Simulation summary

r2SCAN ΔSCF run on amorphous phase of InGaZnO4 (270 K/ps quench), O atom (of a hydroxyl; neighbours Zn at 1.96 Å (which has 4 O), Zn at 1.99 Å (4 O), Zn at 2.16 Å (5 O); H at 0.990 Å; 0.99 Å from the defect) at an O vacancy holding two H (charge +2; as one H on metal and a hydroxyl; the missing O was bonded to 2 Ga and 1 Zn; nearest metals Ga at 1.8 Å, Zn at 1.9 Å, Ga at 2.4 Å, In at 2.8 Å and Zn at 3.6 Å) (remark: a learned potential made the glass; includes a lasting rearrangement of the glass; without the cell's charged background, about 0.2 eV higher per unit of positive charge) finished: O 1s core-level shift (CLS) from the mean O binding energy in the pristine film = 2.05 eV
PBEsol ΔSCF on r2SCAN+rVV10 geometries run on silanol-terminated SiO2 (α-cristobalite, (101) face) with 4.9 single ≡Si–OH sites per nm², O atom (in C9H17N2O3Zr; bonded to C and O; accepting an H bond from O) of the adsorbed product of the step O-Zr(C5H5)(NMe2)2* + O3 → O-Zr(C5H5)(NMe2)(NMeCH2-OOOH)* (earlier: ZrCp(NMe2)3 binds at O-H and loses NMe2 as HNMe2), surface coverage 0.61 nm⁻² (remark: not checked against measurements; the product may have lower forms; less sure, as electrons probably drifted into a level that the hole pulls down) finished: O 1s core-level shift with respect to O bound to another O in gaseous O3 = -2.81 eV